At the DFT (PBEsol) level, a neutral vacant Cl site (Va_Cl) in rubidium manganese mercury chloride (Rb2MnHgCl6) [R-3, rhombohedral] (30-site supercell, all Δμ = 0 relative to the elemental phases) (remark: not the ground state) shows an E_form of 1.51 eV.
According to hybrid DFT (HSE06), a substitutional N impurity at the S site (N_S) (site 1 of 2) in Y4CS3 [I4/mmm, tetragonal] (1/12 substitution) has a near-Fermi-level density of states (DOS, window half-width ≈ 0.4 eV) of 0.227 states/eV per atom.